{"formula": "O6 Sr1 V2", "sg": "C2/c", "xc": "DFT-r2SCAN", "highest phonon frequency ω_max [cm-1]": 1035, "frequency of the uppermost LO branch as q → 0 [cm-1]": 1035, "average phonon frequency [cm-1]": 385, "Debye temperature from the mean phonon frequency [K]": 739, "max. phononic bandgap width [cm-1]": 90, "zero-point energy [meV per atom]": 71.7}
{"formula": "In1 N4 Ta1 Zn2", "sg": "Pmn21", "xc": "DFT-r2SCAN", "centroid of the Zn-projected phonon DOS [cm-1]": 173, "centroid of the In-projected phonon DOS [cm-1]": 157, "centroid of the Ta-projected phonon DOS [cm-1]": 183, "centroid of the N-projected phonon DOS [cm-1]": 537}
{"formula": "corkite (PbFe3(PO4)(SO4)(OH)6)", "xc": "r2SCAN+U", "centroid of the Pb-projected phonon DOS [cm-1]": 52, "centroid of the Fe-projected phonon DOS [cm-1]": 252, "centroid of the H-projected phonon DOS [cm-1]": 1667, "centroid of the P-projected phonon DOS [cm-1]": 625, "centroid of the S-projected phonon DOS [cm-1]": 679, "centroid of the O-projected phonon DOS [cm-1]": 473}
{"formula": "Ag(BF4)2", "sg": "C2/m", "xc": "r2SCAN+rVV10 and HSE06", "static dielectric constant": 5.4}
{"formula": "BaTe3", "sg": "P-421m", "case": "holes", "xc": "r2SCAN with spin–orbit coupling", "remark": "The undoped crystal's own electrons and holes change the coefficient by 10 μV/K or more up to 10¹⁹ per cm³ at 900 K, and the second set's often at heavier doping and lower temperature too. Those values hang on the gap, and on giving electrons and holes the same relaxation time. r2SCAN usually makes a gap too narrow. HSE06 gives these bands a gap of 1.38 eV", "peak τ-scaled power factor σS²/τ at 300 K [×10¹⁰ W/(m K² s)]": 22, "peak τ-scaled power factor σS²/τ at 600 K [×10¹⁰ W/(m K² s)]": 42, "peak τ-scaled power factor σS²/τ at 900 K [×10¹⁰ W/(m K² s)]": 53}
{"formula": "In1 O12 P3 Zr2", "sg": "R-3c", "xc": "DFT-r2SCAN", "volume [A^3/atom]": 14.9}
{"formula": "Ga2V2O7", "sg": "C2/c", "xc": "r2SCAN+U and HSE06", "wavenumber of the most intense infrared band [cm-1]": 603, "band strength A of the most intense IR absorption [km/mol]": 2045, "total IR intensity [km/mol]": 12681, "maximum polar-mode LO frequency ωLO [cm-1]": 958}
{"formula": "Sn2 V1", "sg": "Fddd", "xc": "DFT-r2SCAN", "highest phonon frequency ω_max [cm-1]": 270, "average phonon frequency [cm-1]": 139, "Debye temperature from the mean phonon frequency [K]": 267, "max. phononic bandgap width [cm-1]": 12, "zero-point energy [meV per atom]": 25.9, "cV(298 K) [J g⁻¹ K⁻¹]": 0.248}